amorphous In-Ga-Zn oxide (In:Ga:Zn = 3:1:1), O vacancy holding two H (charge +2) by DFT-r2SCAN (remark: not checked against measurements; a learned potential made the glass; with the core hole its sign may differ; some sites include a lasting rearrangement of the glass) → 1σ spread over 8 sites of the initial-state O 1s core-level shift, site-averaged over non-hydroxyl O atoms within 4 Å of the defect, relative to those atoms without the defect 0.10 eV
amorphous oxide of In and Zn in the atomic ratio 1:2, O vacancy holding one H (charge -1; with two electrons trapped on metals) by DFT-r2SCAN (remark: not checked against measurements; a learned potential made the glass; with the core hole its sign may differ; most sites may ionize in a larger cell; some sites include a lasting rearrangement of the glass; most sites are probably less stable than at charge +1) → 1σ scatter of initial-state O 1s core-level binding-energy shifts over 24 sites, each averaged over the O within 4 Å of the defect, with respect to the same atoms in the defect-free structure 0.09 eV
amorphous In-Ga oxide (In:Ga = 1:5), interstitial H (charge -1; with two electrons trapped on metals) by DFT-r2SCAN (remark: not checked against measurements; a learned potential made the glass; with the core hole its sign may differ; some sites may ionize in a larger cell; some sites aren't minima in HSE06; most sites include a lasting rearrangement of the glass; most sites are probably less stable than at charge +1) → 1σ spread over 33 sites of the initial-state O 1s core-level shift, site-averaged over non-hydroxyl O atoms within 4 Å of the defect, relative to those atoms without the defect 0.09 eV